compound & symmetry & system & theory & volume [Å³ per atom] \\
\hline
SnZr$_2$S$_2$Se$_4$ & P3m1, no. 156 & - & HSE06+D3(BJ) & 23.1 \\
Nb$_2$SrBaO$_6$ & Fm$\bar{3}$m, no. 225 & at 7.5 GPa & r2SCAN+rVV10 & 12.9 \\